We ran transition-state theory on r2SCAN+rVV10 on the reaction SiCl2(g) + Cl* → SiCl3* (insertion in a surface bond) at a surface Si atom on Si(001)-(2×1)-Cl surface with the in-plane lattice strained −1.5% from its unstrained value (surface supercell of 2.29 nm²) (remark: not checked against measurements) and found that its log rate (base 10, s⁻¹ per free site) with the gas at 1 Torr as the initial state, at 400 °C is -0.1, its log rate (base 10, s⁻¹ per free site) with the gas at 1 Torr as the initial state, at 600 °C is 0.2, its log rate (base 10, s⁻¹ per free site) with the gas at 1 Torr as the initial state, at 800 °C is 0.5, its log rate (base 10, s⁻¹ per free site) with the gas at 1 Torr as the initial state, at 1000 °C is 0.7, its base-10 logarithm of the rate constant (s⁻¹) at 400 °C, with the adsorbed state as the initial state is 8.8 and its base-10 logarithm of the rate constant (s⁻¹) at 600 °C, with the adsorbed state as the initial state is 9.4. We ran transition-state theory on HSE06-D3(BJ)//r2SCAN+rVV10 with a ωB97M-V cluster correction on the etch step (*O)2SiF2 + H2O(g) → (*O)SiF2(OH) + *OH (H2O breaking the Si-O back bond) on a-SiO2 surface at a coverage of 4.1 F nm⁻² (1.45 nm² slab cell, reaction at the Si with starting bonds of 1.56 and 1.58 Å to F and 1.60 and 1.61 Å to O, of which the 1.61 Å one is cleaved) (remark: r2SCAN+rVV10 missed its lab check on barriers; one patch of a glass that a learned potential made; one site of one small amorphous model; the surface is metastable, as it has a lower form) and found that its log10 of the rate of passage through the TS in s⁻¹ per free site from the gas-phase reactant at 1 Torr and 25 °C is -12.9, its log10 of the rate of passage through the TS in s⁻¹ per free site from the gas-phase reactant at 1 Torr and 250 °C is -6.4, its log10 of the rate of passage through the TS in s⁻¹ per free site from the gas-phase reactant at 1 Torr and 600 °C is -2.8, its log10 of the forward rate constant (s⁻¹) at 25 °C, starting from the adsorbed reactant is -7.5 and its log10 of the forward rate constant (s⁻¹) at 250 °C, starting from the adsorbed reactant is 0.6.